Simulation summary

1. Ta<sub>2</sub>PtTe<sub>3</sub>Se<sub>3</sub> (Cm): optPBE-vdW (remark: doubtful: it includes the strain energy of another functional's geometry) energy of mixing from PtTa2Se6 and PtTa2Te6 in the C2/m structure 5.123 meV/atom